Relaxed structures from a DFT study of Si on Al's site next to Zr on Al's site in Al2O3 (R-3c)

They can include metastable forms and reference structures, such as a clean host or a free molecule. Learned potentials proposed many of the starting structures, and made any amorphous part.

A periodic cell (Al74O114SiZr, charge +2), relaxed in HSE06:
190
Lattice="4.7529 10.9763 -4.3267 7.1293 -9.6043 -4.3267 -11.8822 -1.372 -4.3267" pbc="T T T"
O -0.736 -1.515 -11.885
O 1.644 0.135 -11.909
O -0.999 1.201 -11.865
Al 0.017 -0.087 -11.008
Al 0.004 -2.775 -10.572
Al 2.421 1.364 -10.551
Al -2.412 1.333 -10.548
O -1.676 -5.48 -9.785
O 0.727 1.275 -9.773
O -1.634 2.85 -9.778
O 0.91 4.111 -9.776
O -3.811 -4.09 -9.745
O 0.913 -4.134 -9.732
O -1.643 -2.895 -9.723
O 3.099 -2.861 -9.732
O -4.025 -1.26 -9.734
O 0.729 -1.276 -9.728
O 5.481 -1.266 -9.738
O -1.457 -0.022 -9.712
O 3.302 -0.008 -9.738
O -4.04 1.264 -9.731
O 5.477 1.258 -9.739
O 3.119 2.864 -9.715
O -3.845 4.121 -9.731
O -1.662 5.386 -9.717
Al 0.009 -5.502 -8.887
Al -4.751 -5.382 -8.912
Al -2.383 -1.384 -8.882
Al 2.381 -1.38 -8.885
Al 7.126 -1.375 -8.901
Al -4.762 2.748 -8.884
Al 0 2.745 -8.883
Al 4.766 2.744 -8.885
Al -2.385 6.873 -8.885
Al -2.383 -4.1 -8.39
Al 2.379 -4.116 -8.41
Al -4.751 0.003 -8.414
Al -0.01 -0.008 -8.391
Al 4.752 -0.001 -8.415
Al 9.5 -0.014 -8.414
Al -2.378 4.127 -8.395
Al 2.386 4.112 -8.393
Al -4.76 8.222 -8.413
Zr -4.755 -8.25 -8.246
O -0.888 -9.616 -7.603
O -2.918 -8.324 -7.551
O -0.704 -6.744 -7.569
O -5.569 -6.593 -7.562
O -3.305 -5.494 -7.585
O 1.462 -5.487 -7.568
O -5.472 -4.177 -7.58
O -0.735 -4.244 -7.588
O 4.031 -4.226 -7.573
O -3.104 -2.629 -7.567
O 1.648 -2.635 -7.571
O 6.409 -2.639 -7.57
O -5.678 -1.356 -7.569
O -0.923 -1.382 -7.567
O 3.828 -1.37 -7.574
O 8.582 -1.378 -7.575
O -3.105 -0.112 -7.571
O 1.644 -0.107 -7.577
O 6.395 -0.118 -7.575
O -5.483 1.488 -7.571
O -0.726 1.486 -7.576
O 4.028 1.486 -7.57
O 8.736 1.466 -7.58
O -3.295 2.746 -7.58
O 1.454 2.744 -7.574
O 6.208 2.754 -7.567
O -5.49 4.001 -7.565
O -0.725 4.003 -7.578
O 4.027 4.009 -7.558
O 8.802 3.999 -7.586
O -7.864 5.584 -7.563
O -3.109 5.602 -7.565
O 1.646 5.594 -7.574
O -5.68 6.856 -7.566
O -0.922 6.864 -7.568
O -3.112 8.12 -7.572
Al 2.382 -6.859 -6.731
Al -7.204 -6.831 -6.69
Al -2.315 -6.805 -6.683
Al -4.751 -2.713 -6.725
Al 0.001 -2.746 -6.73
Al 4.754 -2.736 -6.735
Al 9.505 -2.722 -6.733
Al -7.11 1.362 -6.73
Al -2.38 1.371 -6.733
Al 2.38 1.368 -6.737
Al 7.104 1.366 -6.732
Al -4.753 5.484 -6.727
Al -0.003 5.492 -6.736
Al 4.752 5.493 -6.73
Al -2.362 9.589 -6.736
Al 2.368 -9.616 -6.259
Al 4.735 -5.472 -6.271
Al -7.12 -1.379 -6.262
Al 7.124 -1.354 -6.262
Si -9.494 2.756 -6.318
Al 0.028 -5.48 -6.241
Al -4.768 -5.437 -6.222
Al -2.371 -1.368 -6.242
Al 2.377 -1.374 -6.247
Al -4.75 2.745 -6.247
Al -0.006 2.741 -6.25
Al 4.754 2.747 -6.249
Al -2.382 6.855 -6.245
Al 2.376 6.867 -6.25
Al 7.107 6.879 -6.246
O 7.953 -5.534 -5.483
O -8.656 1.448 -5.469
O 3.078 -8.124 -5.419
O 0.925 -6.855 -5.403
O 5.654 -6.882 -5.449
O -1.638 -5.591 -5.404
O 3.108 -5.598 -5.403
O -8.785 -3.999 -5.405
O -4.018 -3.993 -5.403
O 0.73 -3.999 -5.41
O 5.493 -4.003 -5.414
O -6.206 -2.74 -5.406
O -1.453 -2.746 -5.409
O 3.303 -2.743 -5.408
O -8.763 -1.492 -5.423
O -4.026 -1.477 -5.41
O 0.729 -1.482 -5.412
O 5.483 -1.482 -5.414
O -6.43 0.127 -5.407
O -1.645 0.116 -5.412
O 3.105 0.116 -5.412
O -3.835 1.371 -5.413
O 0.927 1.388 -5.393
O 5.671 1.374 -5.41
O -6.407 2.623 -5.406
O -1.65 2.632 -5.412
O 3.105 2.635 -5.402
O -4.029 4.226 -5.41
O 0.725 4.224 -5.403
O 5.462 4.229 -5.384
O -1.454 5.483 -5.41
O 3.293 5.492 -5.4
O 0.736 6.734 -5.392
O 5.471 6.751 -5.402
O 3.103 8.344 -5.405
O 0.919 9.6 -5.413
Al 4.67 -8.286 -4.592
Al -2.372 -4.108 -4.558
Al 2.377 -4.108 -4.565
Al -9.43 -0.035 -4.596
Al -4.751 0 -4.571
Al 0.003 -0.002 -4.579
Al 4.756 0.001 -4.576
Al -2.384 4.112 -4.579
Al 2.375 4.119 -4.626
Al 4.748 8.235 -4.565
Al 2.369 -6.847 -4.084
Al -4.753 -2.743 -4.083
Al -0.003 -2.741 -4.087
Al 4.744 -2.731 -4.085
Al -7.09 1.386 -4.062
Al -2.382 1.369 -4.094
Al 2.39 1.361 -4.094
Al -0.014 5.487 -4.094
Al 4.754 5.5 -4.087
O -5.476 -1.259 -3.251
O 4.025 -1.251 -3.25
O 1.459 0.002 -3.252
O -0.723 1.257 -3.253
O -3.104 2.859 -3.251
O 1.649 -5.373 -3.236
O -0.923 -4.115 -3.242
O 3.815 -4.098 -3.239
O -3.106 -2.86 -3.241
O 1.64 -2.85 -3.243
O -0.729 -1.259 -3.246
O -3.296 0 -3.247
O -5.467 1.261 -3.245
O 4.022 1.272 -3.243
O 1.676 2.901 -3.206
O -0.915 4.115 -3.246
O 3.783 4.12 -3.2
O 1.673 5.338 -3.206
Al -0.015 2.732 -2.454
Al -2.382 -1.374 -2.408
Al 2.379 -1.372 -2.411
Al -0.001 -0.024 -1.944
O 0.92 -1.368 -1.076
O -1.65 -0.113 -1.084
O 0.78 1.47 -1.127

A periodic cell (Al74O114SiZr), relaxed in HSE06:
190
Lattice="4.7529 10.9763 -4.3267 7.1293 -9.6043 -4.3267 -11.8822 -1.372 -4.3267" pbc="T T T"
O -0.736 -1.489 -11.895
O 1.595 0.07 -11.9
O -0.947 1.37 -11.887
Al -0.025 0 -11.045
Al 0.003 -2.719 -10.58
Al -2.385 1.372 -10.576
Al 2.367 1.364 -10.561
O -1.642 -5.372 -9.752
O -3.833 -4.12 -9.736
O 0.945 -4.032 -9.722
O -1.649 -2.854 -9.744
O 3.119 -2.829 -9.731
O -4.021 -1.267 -9.744
O 5.478 -1.267 -9.721
O 0.719 -1.249 -9.727
O -1.468 -0.002 -9.732
O 3.29 -0.005 -9.718
O 0.716 1.249 -9.717
O -4.032 1.255 -9.735
O 5.476 1.258 -9.742
O -1.659 2.849 -9.724
O 3.103 2.86 -9.742
O -3.831 4.123 -9.743
O 0.915 4.121 -9.721
O -1.651 5.359 -9.727
Al -4.778 -5.476 -8.883
Al -2.371 -1.38 -8.896
Al 2.372 -1.364 -8.889
Al 7.13 -1.374 -8.897
Al -0.003 2.743 -8.897
Al 4.752 2.744 -8.919
Al -4.745 2.759 -8.926
Al -2.376 6.833 -8.883
Al 0.013 -5.343 -8.842
Al -4.791 -8.221 -8.398
Al -2.392 -4.121 -8.415
Al 2.404 -4.09 -8.398
Al -4.739 -0.039 -8.446
Al -0.002 0.005 -8.409
Al 4.75 -0.004 -8.421
Al 9.501 -0.004 -8.409
Al -2.375 4.111 -8.41
Al 2.373 4.12 -8.421
Al -4.743 8.221 -8.415
O -1.013 -9.692 -7.561
O -5.504 -6.742 -7.56
O -0.759 -6.626 -7.561
O -3.313 -5.493 -7.577
O -5.485 -4.229 -7.573
O -0.738 -4.162 -7.573
O 4.041 -4.212 -7.56
O -3.101 -2.637 -7.581
O 1.659 -2.61 -7.56
O 6.41 -2.635 -7.565
O -5.673 -1.398 -7.6
O -0.922 -1.363 -7.568
O 3.836 -1.364 -7.558
O 8.589 -1.38 -7.569
O -3.117 -0.12 -7.575
O 1.645 -0.105 -7.567
O 6.403 -0.115 -7.576
O -5.538 1.471 -7.642
O -0.738 1.483 -7.569
O 4.024 1.485 -7.581
O 8.773 1.478 -7.567
O -3.317 2.731 -7.575
O 1.45 2.744 -7.576
O 6.206 2.743 -7.581
O -5.461 4.019 -7.6
O -0.735 3.998 -7.565
O 4.026 4.004 -7.581
O 8.767 4.004 -7.558
O -7.845 5.593 -7.575
O -3.103 5.597 -7.573
O 1.653 5.591 -7.558
O -0.917 6.837 -7.56
O -5.673 6.866 -7.58
O -3.093 8.11 -7.577
O -3.191 -8.366 -7.49
O 1.479 -5.403 -7.49
Si -7.13 1.372 -7.011
Al -7.14 -6.86 -6.725
Al -2.383 -6.864 -6.738
Al 2.376 -6.854 -6.738
Al -4.733 -2.762 -6.723
Al 0.012 -2.723 -6.718
Al 4.758 -2.736 -6.725
Al 9.522 -2.741 -6.729
Al -2.383 1.356 -6.729
Al 2.375 1.376 -6.749
Al 7.125 1.37 -6.749
Al -4.749 5.515 -6.723
Al 0.004 5.479 -6.725
Al 4.755 5.486 -6.749
Al -2.372 9.601 -6.738
Al -2.358 -1.388 -6.253
Al 7.137 -1.379 -6.258
Al -0.012 2.74 -6.258
Al 4.752 2.744 -6.285
Al 7.13 6.871 -6.258
Al 2.387 -9.608 -6.235
Al -4.758 -5.498 -6.242
Al -0.004 -5.477 -6.235
Al 4.745 -5.48 -6.242
Al -7.097 -1.461 -6.231
Al 2.379 -1.365 -6.249
Al -9.6 2.759 -6.231
Al -4.694 2.817 -6.231
Al -2.367 6.862 -6.242
Al 2.38 6.853 -6.249
O 3.111 -8.124 -5.391
O 0.924 -6.863 -5.415
O 5.642 -6.86 -5.405
O -1.651 -5.592 -5.391
O 3.11 -5.598 -5.394
O 7.772 -5.578 -5.416
O -8.775 -4.003 -5.409
O -4.011 -4.032 -5.405
O 0.723 -3.99 -5.39
O 5.466 -3.995 -5.401
O -6.186 -2.828 -5.416
O -1.443 -2.743 -5.4
O 3.295 -2.733 -5.397
O -8.787 -1.48 -5.426
O -3.965 -1.548 -5.395
O 0.731 -1.473 -5.405
O 5.485 -1.489 -5.416
O -1.648 0.11 -5.418
O 3.102 0.119 -5.408
O -3.832 1.362 -5.426
O 0.912 1.371 -5.417
O 5.672 1.365 -5.429
O -1.653 2.635 -5.409
O 3.098 2.637 -5.429
O 0.72 4.226 -5.416
O 5.487 4.23 -5.429
O -3.965 4.29 -5.416
O -1.441 5.495 -5.401
O 3.304 5.485 -5.408
O 0.737 6.744 -5.397
O 5.483 6.756 -5.417
O 3.111 8.335 -5.405
O 0.935 9.6 -5.39
O -6.214 -0.253 -5.296
O -8.996 1.391 -5.296
O -6.181 2.978 -5.295
Al 4.746 -8.24 -4.562
Al -2.368 -4.117 -4.562
Al 2.376 -4.114 -4.57
Al -0.011 -0.002 -4.569
Al 4.761 -0.015 -4.599
Al -2.355 4.131 -4.557
Al 2.358 4.115 -4.599
Al 4.755 8.241 -4.569
Al -9.639 -0.061 -4.516
Al -4.635 -0.084 -4.516
Zr -7.13 1.372 -4.491
Al 2.38 -6.86 -4.094
Al -4.745 -2.782 -4.071
Al 0.004 -2.746 -4.083
Al 4.747 -2.744 -4.084
Al -2.373 1.387 -4.088
Al 2.334 1.379 -4.12
Al 0.002 5.492 -4.084
Al 4.779 5.52 -4.12
O -0.735 1.259 -3.254
O 4.042 1.315 -3.315
O -3.102 2.871 -3.251
O 1.625 2.866 -3.273
O 3.87 4.073 -3.315
O 1.65 -5.373 -3.249
O -0.915 -4.117 -3.24
O 3.829 -4.107 -3.239
O -3.091 -2.877 -3.233
O 1.652 -2.847 -3.242
O -5.419 -1.324 -3.164
O -0.72 -1.265 -3.241
O 4.022 -1.238 -3.248
O -3.237 -0.025 -3.246
O 1.453 0.015 -3.248
O -5.36 1.225 -3.234
O -0.921 4.119 -3.247
O 1.669 5.367 -3.248
Al -2.365 -1.394 -2.392
Al 2.364 -1.359 -2.402
Al -0.026 2.735 -2.396
Al -0.024 -0.009 -1.926
O 0.918 -1.372 -1.091
O -1.655 -0.124 -1.074
O 0.641 1.463 -1.068

A periodic cell (Al74O114SiZr, charge -2), relaxed in HSE06:
190
Lattice="4.7529 10.9763 -4.3267 7.1293 -9.6043 -4.3267 -11.8822 -1.372 -4.3267" pbc="T T T"
O -0.737 -1.485 -11.895
O -0.934 1.373 -11.888
O 1.616 0.062 -11.847
Al 0.009 -0.004 -11.041
Al 2.376 1.373 -10.735
Al 0.01 -2.74 -10.573
Al -2.362 1.373 -10.575
O 3.087 -2.859 -9.751
O -1.644 2.873 -9.751
O -1.641 -5.347 -9.731
O -3.82 -4.116 -9.73
O 0.915 -4.125 -9.739
O -1.644 -2.847 -9.736
O -4.004 -1.267 -9.746
O 0.712 -1.284 -9.716
O 5.49 -1.257 -9.745
O -1.459 -0.009 -9.745
O 3.305 0.011 -9.73
O 0.732 1.249 -9.73
O -4 1.263 -9.73
O 5.509 1.26 -9.716
O 3.091 2.858 -9.73
O -3.818 4.113 -9.737
O 0.907 4.142 -9.716
O -1.654 5.387 -9.739
Al -4.748 -5.494 -8.882
Al 0.007 -5.501 -8.89
Al -2.365 -1.366 -8.894
Al 2.376 -1.351 -8.911
Al 7.118 -1.363 -8.894
Al -4.726 2.749 -8.889
Al 0.017 2.735 -8.911
Al 4.735 2.735 -8.911
Al -2.392 6.861 -8.89
Al -4.707 -8.247 -8.368
Al -2.372 -4.122 -8.414
Al 2.368 -4.125 -8.426
Al -4.748 -0.003 -8.424
Al 0.019 0.011 -8.399
Al 4.734 0.012 -8.399
Al 9.508 0.009 -8.414
Al -2.381 4.129 -8.426
Al 2.375 4.095 -8.399
Al -4.764 8.281 -8.368
O 3.854 -1.452 -7.65
O -0.81 1.505 -7.65
O 4.083 4.065 -7.65
O -5.48 -6.749 -7.568
O -0.722 -6.738 -7.561
O -3.295 -5.479 -7.568
O 1.456 -5.494 -7.576
O -5.477 -4.247 -7.568
O -0.729 -4.23 -7.576
O 4.014 -4.234 -7.576
O 1.633 -2.697 -7.57
O -3.091 -2.645 -7.571
O 6.417 -2.638 -7.577
O -5.598 -1.429 -7.584
O -0.938 -1.368 -7.568
O 8.589 -1.353 -7.571
O 1.628 -0.221 -7.553
O -3.118 -0.122 -7.577
O 6.406 -0.127 -7.568
O -5.445 1.504 -7.579
O 4.13 1.522 -7.553
O 8.78 1.485 -7.576
O -3.299 2.757 -7.576
O 1.37 2.818 -7.553
O 6.272 2.764 -7.57
O -5.47 4.02 -7.574
O 8.783 4.009 -7.576
O -0.777 4.051 -7.57
O -7.842 5.614 -7.568
O -3.111 5.603 -7.576
O 1.659 5.613 -7.568
O -5.674 6.862 -7.568
O -0.924 6.863 -7.576
O -3.099 8.111 -7.561
O -0.862 -9.607 -7.52
O -3.132 -8.29 -7.52
Al -7.118 -6.866 -6.735
Al -2.385 -6.865 -6.714
Al 2.365 -6.867 -6.735
Al -4.723 -2.782 -6.729
Al -0.022 -2.753 -6.736
Al 4.775 -2.756 -6.742
Al 9.523 -2.697 -6.729
Al -7.068 1.421 -6.719
Al -2.399 1.359 -6.742
Al 7.147 1.359 -6.736
Al -4.754 5.502 -6.735
Al 0.002 5.512 -6.736
Al 4.752 5.515 -6.742
Al -2.378 9.615 -6.714
Al 2.377 -1.509 -6.308
Al -7.048 -1.398 -6.265
Al -2.395 -1.383 -6.253
Al 7.148 -1.381 -6.253
Al -9.525 2.828 -6.265
Al -0.121 2.812 -6.308
Al 4.871 2.815 -6.308
Al 2.375 6.882 -6.253
Al 2.368 -9.596 -6.246
Al -4.756 -5.498 -6.246
Al -0.008 -5.501 -6.249
Al 4.727 -5.48 -6.249
Zr 2.376 1.373 -6.158
Al -4.734 2.763 -6.249
Al 7.135 6.835 -6.249
Al -2.385 6.874 -6.249
O 3.324 -0.244 -5.503
O 0.502 1.36 -5.504
O 3.302 3.002 -5.503
O 3.115 -8.12 -5.412
O 0.932 -6.872 -5.425
O 5.643 -6.834 -5.409
O -1.656 -5.592 -5.418
O 3.093 -5.61 -5.41
O 7.854 -5.592 -5.39
O -8.786 -4.043 -5.409
O -4.022 -4.013 -5.409
O 0.716 -4.027 -5.403
O 5.493 -4.022 -5.412
O -6.188 -2.765 -5.404
O -1.473 -2.758 -5.419
O 3.311 -2.828 -5.424
O -8.698 -1.595 -5.388
O -4.032 -1.494 -5.403
O 0.704 -1.524 -5.423
O 5.536 -1.537 -5.402
Al -9.506 0.001 -5.401
O -6.395 0.111 -5.39
O -1.724 0.091 -5.402
O -3.854 1.371 -5.412
O 5.721 1.373 -5.423
O -8.529 1.499 -5.388
O -6.365 2.646 -5.409
O -1.73 2.663 -5.424
O -4.03 4.243 -5.41
O 0.703 4.269 -5.423
O 5.546 4.283 -5.424
O -1.47 5.51 -5.403
O 3.316 5.565 -5.402
O 0.723 6.772 -5.419
O 5.489 6.769 -5.412
O 3.098 8.356 -5.403
O 0.911 9.606 -5.409
Al 4.76 -8.219 -4.563
Al -2.379 -4.129 -4.567
Al 2.366 -4.141 -4.562
Al -4.762 0 -4.555
Al -0.069 -0.034 -4.569
Al 4.816 -0.041 -4.569
Al -2.394 4.138 -4.562
Al 2.38 4.193 -4.569
Al 4.756 8.241 -4.555
Al 2.389 -6.862 -4.1
Al 4.757 -2.768 -4.097
Al -4.762 -2.745 -4.087
Al -0.006 -2.747 -4.097
Al -2.401 1.381 -4.097
Al -0.001 5.495 -4.097
Al 4.771 5.505 -4.097
Al -7.167 1.34 -4.041
Si 2.376 1.373 -3.447
O -0.924 -4.099 -3.25
O 1.647 -2.896 -3.252
O -0.817 -1.297 -3.257
O 1.312 -0.224 -3.267
O 4.291 1.249 -3.267
O 1.525 3.093 -3.267
O -0.957 4.138 -3.252
O 1.66 5.473 -3.257
O 1.659 -5.382 -3.249
O 3.839 -4.133 -3.248
O -3.123 -2.86 -3.245
O -5.475 -1.267 -3.241
O 4.054 -1.293 -3.225
O -3.318 0.007 -3.241
O -5.483 1.261 -3.241
O -0.771 1.252 -3.225
O -3.124 2.859 -3.248
O 3.845 4.158 -3.225
Al -2.426 -1.379 -2.402
Al 2.387 -1.45 -2.392
Al -0.074 2.775 -2.392
Al -0.064 -0.057 -1.938
O 0.915 -1.377 -1.063
O -1.678 -0.118 -1.077
O 0.59 1.47 -1.061

A periodic cell (Al74O114SiZr, charge +2), relaxed in DD-r2SCAN (32.2% exact exchange):
190
Lattice="4.7188 10.8976 -4.2966 7.0782 -9.5354 -4.2966 -11.797 -1.3622 -4.2966" pbc="T T T"
O -0.732 -1.507 -11.802
O 1.631 0.133 -11.827
O -0.997 1.183 -11.784
Al 0.016 -0.09 -10.931
Al 0.004 -2.757 -10.499
Al -2.395 1.321 -10.476
Al 2.406 1.353 -10.479
O -1.664 -5.443 -9.716
O -3.784 -4.062 -9.678
O 0.906 -4.106 -9.665
O -1.63 -2.875 -9.655
O 3.077 -2.841 -9.664
O -3.996 -1.253 -9.666
O 0.724 -1.269 -9.661
O 5.442 -1.259 -9.67
O 3.278 -0.009 -9.67
O 5.439 1.248 -9.671
O -4.01 1.254 -9.663
O 0.721 1.267 -9.709
O -1.619 2.828 -9.713
O -3.818 4.09 -9.663
O 0.902 4.078 -9.711
O -1.447 -0.024 -9.643
O 3.098 2.842 -9.646
O -1.65 5.347 -9.648
Al 0.009 -5.464 -8.825
Al -4.718 -5.344 -8.849
Al -2.366 -1.376 -8.819
Al 2.364 -1.372 -8.823
Al 7.074 -1.367 -8.838
Al -4.728 2.726 -8.822
Al 0 2.724 -8.819
Al 4.733 2.723 -8.821
Al -2.368 6.823 -8.822
Al 2.362 -4.087 -8.353
Al -4.717 0.002 -8.356
Al 4.717 -0.002 -8.357
Al 9.431 -0.016 -8.356
Al -4.726 8.162 -8.355
Al -2.365 -4.073 -8.334
Al -0.01 -0.009 -8.334
Al -2.361 4.097 -8.338
Al 2.37 4.081 -8.336
Zr -4.721 -8.192 -8.177
O -0.878 -9.55 -7.55
O -2.887 -8.266 -7.499
O -0.698 -6.697 -7.516
O -5.534 -6.539 -7.509
O -3.281 -5.458 -7.533
O 1.453 -5.448 -7.515
O -0.729 -4.214 -7.534
O 4.002 -4.197 -7.521
O -5.432 -4.145 -7.528
O -3.082 -2.612 -7.514
O 1.635 -2.617 -7.518
O 6.362 -2.622 -7.517
O -0.916 -1.374 -7.514
O 3.801 -1.362 -7.521
O 8.521 -1.37 -7.523
O -5.637 -1.346 -7.516
O -3.083 -0.112 -7.518
O 1.632 -0.106 -7.525
O 6.348 -0.118 -7.522
O -5.444 1.476 -7.519
O -0.721 1.473 -7.524
O 3.999 1.473 -7.517
O 8.67 1.451 -7.528
O -3.27 2.725 -7.528
O 1.444 2.723 -7.522
O 6.164 2.733 -7.514
O -5.45 3.972 -7.513
O -0.72 3.973 -7.526
O 3.998 3.979 -7.505
O 8.739 3.97 -7.533
O -7.808 5.541 -7.51
O -3.087 5.56 -7.511
O 1.634 5.551 -7.522
O -5.639 6.805 -7.513
O -0.915 6.813 -7.515
O -3.09 8.061 -7.519
Al 2.365 -6.811 -6.683
Al -4.717 -2.693 -6.677
Al 0.001 -2.728 -6.683
Al 4.719 -2.717 -6.687
Al 9.436 -2.703 -6.686
Al -7.058 1.352 -6.683
Al -2.363 1.359 -6.686
Al 2.363 1.357 -6.688
Al 7.052 1.354 -6.684
Al -4.719 5.444 -6.679
Al -0.003 5.451 -6.688
Al 4.718 5.452 -6.682
Al -2.344 9.518 -6.688
Al -7.153 -6.782 -6.643
Al -2.296 -6.758 -6.636
Si -9.426 2.735 -6.273
Al 2.351 -9.548 -6.216
Al -4.735 -5.398 -6.18
Al 0.029 -5.441 -6.199
Al 4.702 -5.434 -6.227
Al -7.069 -1.37 -6.219
Al -2.354 -1.359 -6.199
Al 2.359 -1.365 -6.205
Al 7.072 -1.346 -6.219
Al -4.716 2.724 -6.204
Al -0.005 2.72 -6.207
Al 4.72 2.726 -6.205
Al -2.365 6.805 -6.202
Al 2.359 6.816 -6.207
Al 7.056 6.829 -6.203
O 3.057 -8.068 -5.381
O 0.918 -6.807 -5.365
O 5.612 -6.834 -5.41
O -1.625 -5.552 -5.367
O 3.086 -5.558 -5.365
O 7.897 -5.494 -5.442
O -8.722 -3.972 -5.367
O -3.989 -3.966 -5.365
O 0.726 -3.972 -5.372
O 5.453 -3.975 -5.377
O -6.162 -2.721 -5.368
O -1.444 -2.728 -5.371
O 3.278 -2.724 -5.37
O -8.699 -1.482 -5.385
O -3.996 -1.467 -5.372
O 0.724 -1.471 -5.374
O 5.443 -1.472 -5.376
O -6.382 0.125 -5.369
O -1.633 0.113 -5.374
O 3.082 0.113 -5.374
O -8.593 1.437 -5.431
O -3.807 1.36 -5.375
O 0.92 1.377 -5.356
O 5.629 1.363 -5.372
O -6.36 2.604 -5.369
O -1.637 2.613 -5.374
O 3.083 2.616 -5.364
O -3.999 4.193 -5.372
O 0.72 4.191 -5.365
O -1.444 5.442 -5.372
O 3.268 5.451 -5.362
O 0.732 6.685 -5.355
O 5.432 6.701 -5.364
O 3.081 8.282 -5.368
O 0.912 9.529 -5.376
O 5.424 4.196 -5.346
Al 4.637 -8.229 -4.559
Al -9.36 -0.035 -4.564
Al 2.358 4.088 -4.592
Al -2.354 -4.08 -4.525
Al 2.359 -4.079 -4.532
Al -4.717 -0.001 -4.539
Al 0.003 -0.003 -4.545
Al 4.721 0 -4.543
Al -2.366 4.081 -4.546
Al 4.714 8.173 -4.532
Al 2.353 -6.8 -4.056
Al -4.718 -2.725 -4.055
Al -0.003 -2.723 -4.059
Al 4.709 -2.711 -4.057
Al -2.364 1.358 -4.066
Al 2.372 1.351 -4.066
Al -0.013 5.446 -4.065
Al 4.72 5.458 -4.059
Al -7.039 1.374 -4.036
O 1.637 -5.336 -3.213
O -0.916 -4.088 -3.219
O 3.787 -4.068 -3.216
O -3.083 -2.84 -3.219
O 1.628 -2.83 -3.22
O -5.437 -1.252 -3.228
O -0.724 -1.252 -3.224
O 3.996 -1.243 -3.228
O -3.271 -0.001 -3.224
O 1.449 0.001 -3.229
O -0.718 1.248 -3.23
O -5.428 1.252 -3.223
O 3.992 1.263 -3.22
O -3.081 2.836 -3.228
O 1.665 2.879 -3.182
O -0.907 4.083 -3.222
O 3.757 4.09 -3.177
O 1.66 5.298 -3.183
Al -2.364 -1.366 -2.391
Al 2.362 -1.363 -2.393
Al -0.015 2.711 -2.433
Al 0 -0.025 -1.931
O 0.913 -1.359 -1.068
O -1.638 -0.114 -1.077
O 0.776 1.458 -1.118
